## Ba2 Ir1 La1 O6 [Fm-3m, #225]
r²SCAN results
volume: 16 Å^3/atom